formula & symmetry & theory & energy of mixing from PbSnSSe and PbSnSTe in the P4/mmm structure [meV/atom] \\
\hline
tetragonal Pb2Sn2S2TeSe & P4/mmm & PET-OMAD-S (machine-learned potential) & 13.56 \\